First-principles data

When tellurium at the boron position (TeB) in AlB2-type niobium diboride (site fraction 1/16) is calculated with DFT (r2SCAN), the average DOS within approximately ±0.4 eV of the Fermi level is 0.385 states/eV per atom.

When the (110) face of CoNiCuAl3 in P4mm (thickness t = 8.1 Å) is calculated with DFT-PBEsol, the E_vac − E_F is 4.79 eV.